According to r²SCAN, the (001) surface of ErTiSi [P4/nmm] (ending in Er over Si) has a tensile surface stress averaged over directions of 1.4 N/m.
At the DD-RSH-CAM level, a Si dopant on an Al site (Si_Al) in ScAl₃C₃ [#194] (crystallographic site 2c: x/a = 1/3, y/b = 2/3, z/c = 0.25) (remark: further charges may be stable) shows a transition level above valence band (+1/0) of 0.77 eV and a transition level below conduction band (+1/0) of 0.00 eV.
According to r2SCAN+rVV10 with HSE06 band edges, a Fe dopant on a Li site (Fe_Li) in CsLiHgTe₂ [#119] (growth conditions most conducive to defect formation) (remark: further charges may be stable) has a formation energy with Fermi level at valence band top (charge +2) of -0.71 eV, a formation energy with Fermi level at valence band top (charge +1) of -0.23 eV, a formation energy with Fermi level at valence band top (charge 0) of 1.08 eV and a formation energy with Fermi level at valence band top (charge -1) of 3.10 eV.
At the r2SCAN+U level, the (201) surface plane of Mg₃VO₄ [#65] (terminated by Mg₃VO₄ over Mg₃VO₄, from the bulk band edges) shows an electron affinity of -0.13 eV.